Formula & Symmetry & System & Theory & Remark & Result \\
\hline
bare NiSi(010), in the setting Pnma, whose b is the shortest axis & - & Cl atom (bonded to Si, and to Si of the surface) of intact adsorbed SiMeCl3, coverage 0.89 per nm² & r²SCAN ΔSCF on r²SCAN+rVV10 geometries & its lab check passed, but had no case like this; the thin slab distorts; the surface is metastable, as it has a lower form; at best metastable, as a reacted form is lower & core-level Cl 2p3/2 binding energy (from the Fermi level, calibrated to one measured line) 199.75 eV \\
transition state for the gas-phase abstraction reaction Al(CH$_3$)$_3$ + OH → Al(CH$_2$)(CH$_3$)$_2$ + H$_2$O & - & doublet path & ωB97X-D3(BJ) & - & magnitude of the imaginary frequency 1184 cm-1; Al-O distance (additional bond between the two reactants) 1.90 Å; Al-O Mayer bond order (additional bond between the two reactants) 0.65; total Hirshfeld charge on the first reactant's atoms 0.10 e; net spin population on the first reactant's atoms 0.94 \\
ordered inverse spinel zinc orthostannate & P4$_1$22, No. 91 & C$_{\mathrm{Zn}}$ defect, on the 4a site with 6 O neighbours at a mean 2.13 Å & DD-RSH-CAM + a hydrogenic model with r²SCAN's band mass & a lower state may be missing; the host's gap may be too wide & transition level above valence band (+2/+1) 4.67 eV; transition level below conduction band (+2/+1) 0.11 eV; transition level above valence band (+1/0) 4.75 eV; transition level below conduction band (+1/0) 0.03 eV \\
amorphous HfO2 with 6.7 OH per nm² & - & reaction [C6H5S]* + Hf(NMe2)4 → NMe2* + [C6H5S]Hf(NMe2)3 (Hf(NMe2)4 = tetrakis(dimethylamido)hafnium) at a full inhibitor layer of benzenethiol (bound by PhSH + OH* → C6H5S* + H2O; 4.2 per nm²), less one molecule per cell,, 1.19 nm² cell & r²SCAN+rVV10 & not checked against measurements; one patch of a glass that a learned potential made & reaction energy (from the separated reactants to the adsorbed products) -0.77 eV \\
reaction [Sn(H$_2$O)$_5$]²⁺ + C$_5$H$_7$O$_2$⁻ ⇌ [Sn(C$_5$H$_7$O$_2$)(H$_2$O)$_2$]⁺ + 3 H$_2$O in aqueous solution & - & ligand, in any protonation state: acetylacetonate & PBE0-D3(BJ)/SMD//B3LYP-D4 with 12 explicit outer waters & the same calculation in ωB97M-V/SMD missed its lab check; the method's mean absolute error on like measurements is 2.2 log units & log10 of the binding constant at 25 °C 7.1 \\
the gas-phase dissociative ionization e⁻ + AlH(SiMe3) → Al(SiMe3) + H⁺ + 2 e⁻ & - & - & CCSD(T)//ωB97X-D3(BJ) & not checked against measurements & thermochemical threshold energy at 0 K 15.88 eV \\
amorphous In-Ga-Zn oxide (In:Ga:Zn = 1:1:4) & - & O atom (bonded to 1 In and 2 Zn; to 1 In and 3 Zn without the defect; 2.49 Å from the defect) at an O vacancy holding one H (charge +1; as H on metal; the missing O was bonded to 1 Ga and 3 Zn; nearest metals Ga at 1.7 Å, Zn at 1.9 Å, Zn at 2.5 Å, Zn at 2.6 Å and Zn at 3.2 Å) & r²SCAN & not checked against measurements; a learned potential made the glass; includes a lasting rearrangement of the glass; without the cell's charged background, about 0.2 eV higher per unit of positive charge; with the core hole its sign may differ & initial-state O 1s binding-energy shift (relative to its element's mean in the defect-free film) -0.18 eV; initial-state O 1s binding-energy shift (relative to the same atom without the defect) 0.23 eV \\
the transition state of the gas-phase ligand exchange Ir(acac)(CO)2 + BH3 → IrH(CO)2 + BH2OC(CH3)(CHC(CH3)(O)) & - & singlet path, step 1 of 2; acac: acetylacetonate & ωB97X-D3(BJ) & - & B-O distance (bond that the reaction forms) 1.63 Å; B-O Mayer bond order (bond that the reaction forms) 0.53 \\
the aqueous cleavage of the P-O bond of PO(OH)2-OSi(OH)3 (a cluster model of phosphosilicate glass) by HF with H3O⁺ & - & 3 further explicit waters, etchant at 1 mol/L, its parts already together, associative path & ωB97M-V/SMD//B3LYP-D4 & this method missed its lab check & electronic energy of the reactant complex relative to the separated reactants -73.2 kJ/mol; electronic energy of the first transition state relative to the separated reactants (P-F forms and H transfer) 0.3 kJ/mol; electronic energy of the first intermediate relative to the separated reactants (adduct) -32.7 kJ/mol; electronic energy of the second transition state relative to the separated reactants (H transfer) 7.7 kJ/mol; electronic energy of the second intermediate relative to the separated reactants (adduct) 2.2 kJ/mol; electronic energy of the third transition state relative to the separated reactants (P-O breaks and H transfer) 20.6 kJ/mol \\
splitting of a free As(O)H molecule into neutral AsH and O fragments & - & - & CCSD(T)//ωB97X-D3(BJ) & not checked against measurements & bond dissociation energy at 0 K 4.65 eV \\
amorphous phase of In-Ga-Zn-O with 5:1:3 cation stoichiometry & - & O atom (neighbours Ga at 1.84 Å (which has 4 O), In at 2.19 Å (6 O), In at 2.28 Å (6 O), Zn at 2.35 Å (5 O); 2.68 Å from the defect) at an O vacancy (charge +2; the missing O was bonded to 2 In and 1 Zn; nearest metals Zn at 2.2 Å, In at 2.3 Å, In at 2.7 Å, Zn at 3.2 Å and In at 3.3 Å), 1 eV broadening, energy scale calibrated to ZnO's measured peak & r²SCAN with half a core hole & not checked against measurements; a learned potential made the glass & peak cross-section of the O K-edge absorption (1st of 2 peaks) 1.62 Mb; peak cross-section of the O K-edge absorption (2nd of 2 peaks) 0.86 Mb \\
cubic IrAl & Pm$\bar{3}$m, No. 221 & atomic site-swapping disorder, long-range order parameter 0.51, where 1 is ordered and 0 random & LDA on PBEsol geometries & the lattice partly rebuilt itself on relaxing; a cell changed shape, which a film might not allow; not fully relaxed & density of states at the Fermi level 0.42 states/(eV atom); energy above the perfect crystal 0.375 eV/atom \\
LuPt2Si & Pnma & r2SCAN structure, axes c < b < a & PBEsol + Boltzmann transport with a constant mean free path & the same calculation in r2SCAN missed its lab check & apparent carrier density from the size of the mean Hall coefficient at 295 K 1.72 ×10²² cm⁻³; Hall mobility at 295 K per nm of mean free path 1.62 cm²/(V s) \\
(010)-oriented monoclinic HfO$_2$ between (110)-oriented tungsten electrodes with an additional 5.6 oxygen atoms per square nanometre & - & added O atom (bonded to 5 W at 1.96 to 2.32 Å; 3.5 Å into the electrode from the electrode's outer plane) at interstitial O (3.5 Å into the electrode from the electrode's outer plane) in a stack & r²SCAN ΔSCF & atoms' shifts narrowly missed their lab check; one small model of the interface; the shift's zero is unsure by a few tenths of an eV; includes this model's interface dipole & core-level O 1s binding-energy shift (relative to the mean line 3 to 5.5 Å from the metal in the monoclinic HfO2(010) without the defect) 1.16 eV \\
amorphous SiO$_2$ with 4.1 OH per 100 Å² of surface & - & MoCl5 adsorbed on a full inhibitor layer of benzotriazole (bound by benzotriazole + OH* → C6H4N3* + H2O; 2.1 per nm²), less one molecule per cell,, 1.45 nm² cell & HSE06-D3(BJ)//r²SCAN+rVV10 & not checked against measurements; one patch of a glass that a learned potential made; the reference layer relaxed to a lower form; the slab has a lower form & molecular adsorption energy (negative if bound) -1.01 eV \\
amorphous In-Ga-Zn oxide (In:Ga:Zn = 1:3:2) & - & In atom (with a share of the trapped electrons; neighbours O at 2.10, 2.13, 2.21 and 2.39 Å; nearest metal In at 2.90 Å; 1.77 Å from the defect) at an O vacancy holding one H (charge -1; as H on metal; the missing O was bonded to 2 In and 1 Ga; nearest metals In at 1.4 Å, In at 1.8 Å, Ga at 2.3 Å, Zn at 3.4 Å and Zn at 3.4 Å) & r²SCAN & such values missed their lab check, which had only other elements; a learned potential made the glass; metals trap two of the electrons, and in HSE06 such forms are almost never as stable as charge +1 & quadrupole coupling C_Q of ¹¹⁵In -226 MHz; field-gradient asymmetry η 0.72 \\
a shorted capacitor of tetragonal (P4mm) BaTiO3 (001) between Ir(001) electrodes & - & 16 cation planes thick, ending in TiO2 below and BaO above, fcc Ir strained to fit the film, abrupt single-domain model, polarized toward the top interface, planes counted from the interface that the polarization points away from & r²SCAN+rVV10 & not checked against measurements & density of states at the Fermi level in cation plane 1 0.11 per eV per cation; density of states at the Fermi level in cation plane 2 0.0041 per eV per cation; density of states at the Fermi level in cation plane 3 0.0039 per eV per cation; density of states at the Fermi level in cation plane 4 9.3e-05 per eV per cation; density of states at the Fermi level in cation plane 5 0.00015 per eV per cation; density of states at the Fermi level in cation plane 6 2e-06 per eV per cation \\
2H-molybdenum diselenide & - & F$_{\mathrm{i}}$ defect & HSE06 & a lower state may be missing; this method missed its lab check & highest stable charge 0.00 e; lowest stable charge -1 e \\
cubic molybdenum (Mo) & Im$\bar{3}$m, No. 229 & free-standing (110) slab, 2.9 nm thick,, 13 atomic layers, with 7.1 H atoms/nm² adsorbed in an ordered layer on the top face & PBEsol on rescaled r²SCAN geometries & not checked against measurements & adsorption energy per H atom (against ½ H2, negative if bound, without zero-point energy) -0.89 eV \\
HF-induced Si-Br cleavage in SiH$_2$(SiH$_3$)-Br (halogen-etched Si cluster model, aqueous) & - & 3 further explicit waters, etchant at 1 mol/L, associative path & ωB97M-V/SMD//B3LYP-D4 & this method missed its lab check; in ωB97M-V/SMD it lies below a neighboring minimum, so is no barrier from that side & Gibbs energy of the first transition state relative to the separated reactants (Si-F forms and 2 H transfers, 25 °C) 26.9 kJ/mol \\
H$_2$* → 2 H* on the Si-terminated (10$\bar{1}$2) surface of TaSi$_2$ & - & - & harmonic transition-state theory on r²SCAN+rVV10//rev-vdW-DF2 & the same calculation in rev-vdW-DF2 missed its lab check on barriers; DFT didn't follow the whole path & log10 of the forward rate constant in s⁻¹ (200 °C) 4.1; log10 of the forward rate constant in s⁻¹ (300 °C) 5.1; log10 of the forward rate constant in s⁻¹ (400 °C) 5.8; log10 of the backward rate constant in s⁻¹ (300 °C, per site at unit coverages) 1.2; log10 of the reaction probability per collision from the gas (300 °C) -6.2 \\
[Sn(OH)$_2$(H$_2$O)$_4$]2+ = [Sn(OH)$_3$(H$_2$O)$_3$]+ + H+ (aqueous) & - & - & PBE0-D3(BJ)/SMD//B3LYP-D4 with 12 explicit outer waters & the same calculation in ωB97M-V/SMD missed its lab check; the method's mean absolute error on like measurements is 2.2 log units; a structure keeps a stray imaginary mode & pKa at 25 °C -0.2 \\
bare (0001)-oriented cobalt surface & - & N atom (in H5NSi3; bonded to 3 Si, and to Co of the surface) of reacted trisilylamine (split into H8NSi3 (on Co) and H (on Co)), coverage 1.19 per nm² & r²SCAN+rVV10 & other products may be lower & shortest bond length N-Si 1.78 Å; longest bond length N-Si 1.79 Å; bond length N-Co (to the surface) 2.23 Å; height above the adsorbate-free surface's top heavy atom 2.2 Å \\
hexagonal tungsten carbide (WC) & P$\bar{6}$m2, No. 187 & neutral V$_{\mathrm{W}}$ defect, removed W referred to the pure element & RPBE on rescaled r²SCAN geometries & not checked against measurements & formation energy 6.02 eV \\
orthorhombic CaAg & Cmcm, No. 63 & - & TASK & not checked against measurements & ballistic conductance per area (across the (001) plane) 0.627 ×10¹⁵ S/m²; ballistic conductance per area (across the (100) plane) 0.431 ×10¹⁵ S/m²; ballistic conductance per area (across the (010) plane) 0.481 ×10¹⁵ S/m²; ballistic conductance per area (across the (110) plane) 0.454 ×10¹⁵ S/m²; ballistic conductance per area (across the (101) plane) 0.577 ×10¹⁵ S/m²; ballistic conductance per area (across the (011) plane) 0.621 ×10¹⁵ S/m² \\
bare amorphous InGaZnO$_4$ substrate & - & C atom (in C8H24N4Ta; bonded to 3 H and N; one of 8 alike) of the adsorbed product of the step Ta(NMe2)5 → Ta(NMe2)4* + NMe2*, coverage 0.86 per nm² & HSE06 ΔSCF on r²SCAN+rVV10 geometries & its lab check passed, but had no case like this; one small patch, and a learned potential made the glass; the product may have lower forms & core-level C 1s binding energy (from the vacuum level of the adsorbate-free surface, calibrated to one measured line) 291.22 eV \\
4H-SiC & P63mc & C on Si's site next to P on Si's site, 4H polytype, charge +1, C1 symmetry, atom: the defect's C, with 4 C as neighbours & r²SCAN & - & on-site force constant (stiffest axis, with all other atoms held) 21.7 eV/Å²; on-site force constant (middle axis, with all other atoms held) 21.5 eV/Å²; on-site force constant (softest axis, with all other atoms held) 19.1 eV/Å² \\
monoclinic (P21/c) HfO2 with Mo on 12.5% of the cation sites and compensating vacancies on 6.25% of the cation sites & - & stress-free, one quasi-random Hf26Mo4O64 cell & r²SCAN & not checked against measurements & mean optical permittivity 4.80 \\
the aqueous cleavage of the Ge-O bond of Ge(OH)3-OGe(OH)3 (a cluster model of GeO2) by water & - & 3 further explicit waters, in pure water, associative path & ωB97M-V/SMD//B3LYP-D4 & this method missed its lab check; in ωB97M-V/SMD it lies below a neighboring minimum, so is no barrier from that side & Gibbs energy of the first transition state relative to the separated reactants (Ge-O forms, 25 °C) 27.0 kJ/mol; Gibbs energy of the second transition state relative to the separated reactants (H transfer, 25 °C) 41.0 kJ/mol; Gibbs energy of the third transition state relative to the separated reactants (H transfer, 25 °C) 41.4 kJ/mol \\
dissociative attachment process e + GeOF → F + GeO⁻ in the gas phase & - & - & B2GP-PLYP-D3(BJ)//ωB97X-D3(BJ) & not checked against measurements & thermochemical threshold energy at 0 K 2.11 eV \\
amorphous phase of In-Ga-Zn-O with 1:1:2 cation stoichiometry & - & O atom (bonded to 2 In and 1 Ga; 3.22 Å from the defect) at an O vacancy (charge 0; the missing O was bonded to 1 In, 1 Ga and 2 Zn; nearest metals In at 1.5 Å, Zn at 2.2 Å, Zn at 2.3 Å, Ga at 2.7 Å and Zn at 3.5 Å) & r²SCAN & not checked against measurements; a learned potential made the glass; with the core hole its sign may differ & initial-state O 1s binding-energy shift (relative to its element's mean in the defect-free film) 0.09 eV; initial-state O 1s binding-energy shift (relative to the same atom without the defect) -0.01 eV \\
amorphous phase of In-Ga-Zn-O with 3:2:1 cation stoichiometry & - & O atom (bonded to 4 In; 3.97 Å from the defect) at interstitial H (charge -1; as H on metal; nearest metals In at 1.9 Å, In at 1.9 Å, Zn at 2.7 Å, In at 3.2 Å and In at 3.3 Å) & HSE06 on r²SCAN geometries & such values missed their lab check; a learned potential made the glass; usually not the lowest form at this charge & quadrupole coupling C_Q of ¹⁷O -2.15 MHz \\